Calculated properties

amorphous In-Ga-Zn-O (In:Ga:Zn = 1:1:2), Zn atom (bonded to 4 O; 3.83 Å from the defect) at an O vacancy (charge +2; the missing O was bonded to 2 In and 2 Zn; nearest metals Zn at 1.8 Å, In at 2.3 Å, In at 2.3 Å, Zn at 2.8 Å and Ga at 3.3 Å); r2SCAN (remark: not checked against measurements; a learned potential made the glass; without the cell's charged background, about 0.2 eV higher per unit of positive charge; with the core hole its sign may differ); initial-state Zn 1s binding-energy shift (relative to its element's mean in the defect-free film): 0.35 eV; initial-state Zn 1s binding-energy shift (relative to the same atom without the defect): -0.01 eV
Ga-Zn-O in the amorphous phase (Ga:Zn at. ratio 2:1), Zn atom (bonded to 4 O and 1 H; to 4 O without the defect; 2.16 Å from the defect) at interstitial H (charge -1; as H on metal; nearest metals Ga at 1.5 Å, Zn at 2.2 Å, Ga at 2.7 Å, Ga at 3.2 Å and Zn at 3.7 Å); r2SCAN (remark: not checked against measurements; a learned potential made the glass; usually not the lowest form at this charge; without the cell's charged background, about 0.2 eV higher per unit of positive charge; with the core hole its sign may differ); initial-state Zn 1s binding-energy shift (relative to its element's mean in the defect-free film): -0.18 eV; initial-state Zn 1s binding-energy shift (relative to the same atom without the defect): -0.10 eV
amorphous In-Zn oxide (In:Zn = 1:5), Zn atom (bonded to 4 O; 3.62 Å from the defect) at interstitial H (charge -1; as H on metal; nearest metals Zn at 1.6 Å, Zn at 1.9 Å, Zn at 2.1 Å, Zn at 3.0 Å and Zn at 3.1 Å); r2SCAN (remark: not checked against measurements; a learned potential made the glass; usually not the lowest form at this charge; without the cell's charged background, about 0.2 eV higher per unit of positive charge; with the core hole its sign may differ); initial-state Zn 1s binding-energy shift (relative to its element's mean in the defect-free film): 0.27 eV; initial-state Zn 1s binding-energy shift (relative to the same atom without the defect): -0.06 eV
Ga-Zn-O in the amorphous phase (Ga:Zn at. ratio 1:5), Zn atom (with a share of the trapped electrons; neighbours O at 2.00, 2.05 and 2.12 Å; nearest metal Zn at 2.61 Å; 1.41 Å from the defect) at an O vacancy (charge 0; the missing O was bonded to 1 Ga and 3 Zn; nearest metals Zn at 1.4 Å, Zn at 1.8 Å, Zn at 1.9 Å, Ga at 3.0 Å and Zn at 3.4 Å); r2SCAN (remark: not checked against measurements; a learned potential made the glass; includes a lasting rearrangement of the glass; with the core hole its sign may differ); initial-state Zn 1s binding-energy shift (relative to its element's mean in the defect-free film): 0.47 eV; initial-state Zn 1s binding-energy shift (relative to the same atom without the defect): 0.45 eV
In-Zn-O in the amorphous phase (In:Zn at. ratio 1:2), Zn atom (bonded to 3 O and 1 H; to 4 O without the defect; 1.82 Å from the defect) at an O vacancy holding one H (charge +1; as H on metal; the missing O was bonded to 4 Zn; nearest metals Zn at 1.8 Å, Zn at 1.8 Å, Zn at 2.0 Å, Zn at 2.4 Å and Zn at 3.1 Å); r2SCAN (remark: not checked against measurements; a learned potential made the glass; without the cell's charged background, about 0.2 eV higher per unit of positive charge; with the core hole its sign may differ); initial-state Zn 1s binding-energy shift (relative to its element's mean in the defect-free film): 0.53 eV; initial-state Zn 1s binding-energy shift (relative to the same atom without the defect): 0.85 eV
Ga-Zn-O in the amorphous phase (Ga:Zn at. ratio 1:1), Zn atom (bonded to 4 O; 3.57 Å from the defect) at interstitial H (charge -1; as a hydroxyl; nearest metals Zn at 2.2 Å, Zn at 2.3 Å, Ga at 2.4 Å, Ga at 2.5 Å and Zn at 2.6 Å); r2SCAN (remark: not checked against measurements; a learned potential made the glass; metals trap two of the electrons; includes a lasting rearrangement of the glass; without the cell's charged background, about 0.2 eV higher per unit of positive charge; with the core hole its sign may differ); initial-state Zn 1s binding-energy shift (relative to its element's mean in the defect-free film): 0.80 eV; initial-state Zn 1s binding-energy shift (relative to the same atom without the defect): 0.77 eV
amorphous In-Ga-Zn-O (In:Ga:Zn = 5:1:6), Zn atom (bonded to 4 O; 3.78 Å from the defect) at an O vacancy (charge +2; the missing O was bonded to 2 In and 1 Ga; nearest metals Ga at 1.8 Å, In at 2.4 Å, In at 2.6 Å, Zn at 3.2 Å and In at 3.5 Å); r2SCAN (remark: not checked against measurements; a learned potential made the glass; without the cell's charged background, about 0.2 eV higher per unit of positive charge; with the core hole its sign may differ); initial-state Zn 1s binding-energy shift (relative to its element's mean in the defect-free film): 0.08 eV; initial-state Zn 1s binding-energy shift (relative to the same atom without the defect): 0.11 eV
amorphous In-Ga-Zn-O (In:Ga:Zn = 1:3:2), Zn atom (bonded to 5 O; 3.43 Å from the defect) at an O vacancy (charge +2; the missing O was bonded to 2 Ga and 1 Zn; nearest metals Ga at 1.9 Å, Zn at 2.6 Å, Ga at 2.6 Å, Ga at 3.3 Å and Zn at 3.4 Å); r2SCAN (remark: not checked against measurements; a learned potential made the glass; without the cell's charged background, about 0.2 eV higher per unit of positive charge; with the core hole its sign may differ); initial-state Zn 1s binding-energy shift (relative to its element's mean in the defect-free film): 0.12 eV; initial-state Zn 1s binding-energy shift (relative to the same atom without the defect): 0.05 eV
amorphous In-Ga-Zn-O (In:Ga:Zn = 10:1:1), Zn atom (bonded to 5 O; 3.24 Å from the defect) at interstitial H (charge -1; as a hydroxyl; nearest metals Ga at 2.4 Å, In at 2.6 Å, In at 2.7 Å, In at 2.7 Å and In at 3.2 Å); r2SCAN (remark: not checked against measurements; a learned potential made the glass; metals trap two of the electrons, and in HSE06 such forms are almost never as stable as charge +1; includes a lasting rearrangement of the glass; without the cell's charged background, about 0.2 eV higher per unit of positive charge; with the core hole its sign may differ); initial-state Zn 1s binding-energy shift (relative to its element's mean in the defect-free film): 0.67 eV; initial-state Zn 1s binding-energy shift (relative to the same atom without the defect): 0.54 eV
amorphous InGaZnO$_{4}$ generated with a cooling rate of 270 K/ps, Zn atom (bonded to 4 O; to 3 O without the defect; 3.04 Å from the defect) at an O vacancy with one H 3.0 Å away (charge -1; as H on metal; the missing O was bonded to 1 In, 1 Ga and 1 Zn; the metals nearest to the vacant site are Zn at 1.6 Å, In at 2.0 Å, Ga at 2.5 Å, Zn at 3.1 Å and Zn at 3.5 Å); r2SCAN (remark: not checked against measurements; a learned potential made the glass; it may ionize in a larger cell; metals trap two of the electrons, and in HSE06 such forms are almost never as stable as charge +1; includes a lasting rearrangement of the glass; without the cell's charged background, about 0.2 eV higher per unit of positive charge; with the core hole its sign may differ); initial-state Zn 1s binding-energy shift (relative to its element's mean in the defect-free film): -0.40 eV; initial-state Zn 1s binding-energy shift (relative to the same atom without the defect): -0.56 eV
amorphous In-Ga-Zn-O (In:Ga:Zn = 2:1:2), Zn atom (bonded to 5 O; to 4 O without the defect; 2.60 Å from the defect) at interstitial H (charge -1; as a hydroxyl; nearest metals Ga at 2.3 Å, Ga at 2.5 Å, Ga at 2.6 Å, Zn at 2.6 Å and In at 2.6 Å); r2SCAN (remark: not checked against measurements; a learned potential made the glass; metals trap two of the electrons, and in HSE06 such forms are almost never as stable as charge +1; includes a lasting rearrangement of the glass; without the cell's charged background, about 0.2 eV higher per unit of positive charge; with the core hole its sign may differ); initial-state Zn 1s binding-energy shift (relative to its element's mean in the defect-free film): -0.12 eV; initial-state Zn 1s binding-energy shift (relative to the same atom without the defect): -0.32 eV
amorphous In-Ga-Zn-O (In:Ga:Zn = 1:3:6), Zn atom (neighbours O at 1.91, 1.95 and 2.08 Å; H at 1.71 Å; nearest metal Zn at 2.58 Å; 1.71 Å from the defect) at an O vacancy holding two H (charge 0; as two H on metals; the missing O was bonded to 4 Zn; nearest metals Zn at 1.8 Å, Zn at 2.1 Å, Zn at 2.4 Å, Zn at 2.8 Å and Ga at 3.4 Å); r2SCAN (remark: not checked against measurements; a learned potential made the glass; with the core hole its sign may differ); initial-state Zn 1s binding-energy shift (relative to its element's mean in the defect-free film): 0.42 eV; initial-state Zn 1s binding-energy shift (relative to the same atom without the defect): 0.16 eV
amorphous In-Zn oxide (In:Zn = 5:1), Zn atom (neighbours O at 1.95, 2.05, 2.05 and 2.19 Å; H at 1.89 Å; nearest metal In at 3.06 Å; 1.89 Å from the defect) at an O vacancy holding one H (charge +1; as H on metal; the missing O was bonded to 3 In and 1 Zn; nearest metals In at 1.8 Å, In at 2.0 Å, Zn at 2.2 Å, In at 2.4 Å and In at 3.4 Å); r2SCAN (remark: not checked against measurements; a learned potential made the glass; includes a lasting rearrangement of the glass; without the cell's charged background, about 0.2 eV higher per unit of positive charge; with the core hole its sign may differ); initial-state Zn 1s binding-energy shift (relative to its element's mean in the defect-free film): 0.64 eV; initial-state Zn 1s binding-energy shift (relative to the same atom without the defect): 0.34 eV
amorphous In-Ga-Zn-O (In:Ga:Zn = 3:1:2), Zn atom (bonded to 5 O; 3.74 Å from the defect) at an O vacancy (charge 0; the missing O was bonded to 4 In; nearest metals In at 2.0 Å, In at 2.1 Å, In at 2.2 Å, In at 2.6 Å and Ga at 3.5 Å); r2SCAN (remark: not checked against measurements; a learned potential made the glass; includes a lasting rearrangement of the glass; with the core hole its sign may differ); initial-state Zn 1s binding-energy shift (relative to its element's mean in the defect-free film): -0.01 eV; initial-state Zn 1s binding-energy shift (relative to the same atom without the defect): 0.15 eV
amorphous In-Zn oxide (In:Zn = 1:1), Zn atom (bonded to 5 O; to 4 O without the defect; 3.57 Å from the defect) at an O vacancy with one H 2.0 Å away (charge -1; as H on metal; the missing O was bonded to 3 In and 1 Zn; the metals nearest to the vacant site are Zn at 1.5 Å, In at 2.0 Å, In at 2.3 Å, In at 2.8 Å and In at 3.0 Å); r2SCAN (remark: not checked against measurements; a learned potential made the glass; it may ionize in a larger cell; metals trap two of the electrons, and in HSE06 such forms are almost never as stable as charge +1; without the cell's charged background, about 0.2 eV higher per unit of positive charge; with the core hole its sign may differ); initial-state Zn 1s binding-energy shift (relative to its element's mean in the defect-free film): -0.06 eV; initial-state Zn 1s binding-energy shift (relative to the same atom without the defect): -0.02 eV
In-Zn-O in the amorphous phase (In:Zn at. ratio 1:3), Zn atom (bonded to 4 O; 3.51 Å from the defect) at an O vacancy (charge +2; the missing O was bonded to 4 Zn; nearest metals Zn at 2.2 Å, Zn at 2.4 Å, Zn at 2.5 Å, Zn at 2.8 Å and Zn at 3.5 Å); r2SCAN (remark: not checked against measurements; a learned potential made the glass; without the cell's charged background, about 0.2 eV higher per unit of positive charge; with the core hole its sign may differ); initial-state Zn 1s binding-energy shift (relative to its element's mean in the defect-free film): 0.18 eV; initial-state Zn 1s binding-energy shift (relative to the same atom without the defect): 0.31 eV